First-principles data

PET-OMat-S (machine-learned potential) run on PtCoNi2Ge2Si2 (space group #6) (remark: without LO-TO splitting) finished: top zone-centre optical mode = 379 cm^-1
MACE-MPA-0 (machine-learned potential) run on PbSrHfTiO6 (space group #216) (remark: without LO-TO splitting) finished: top zone-centre optical mode = 796 cm^-1
GGA-PBE run on tantalum sulfide (Ta2S5) (space group #65) (remark: without LO-TO splitting) finished: top zone-centre optical mode = 407 cm^-1
MACE-MPA-0 (machine-learned potential) run on SnGeSb4Te8 (space group #12) (remark: without LO-TO splitting) finished: top zone-centre optical mode = 141 cm^-1
Stillinger-Weber (force field) run on HgZn5Se2Te4 (space group #156) (remark: without LO-TO splitting) finished: top zone-centre optical mode = 304 cm^-1
GGA-PBE run on hafnium tantalum nitride (HfTaN2) (space group #129) (remark: without LO-TO splitting) finished: top zone-centre optical mode = 582 cm^-1
GGA-PBEsol run on K2NiF4-type Ba2ZrS4 (remark: without LO-TO splitting) finished: top zone-centre optical mode = 367 cm^-1
MACE-MPA-0 (machine-learned potential) run on scandium indium aluminum nitride (Sc2InAl2N5) (space group #166), +2% uniaxial strain along [0001], other dimensions held (remark: without LO-TO splitting) finished: top zone-centre optical mode = 646 cm^-1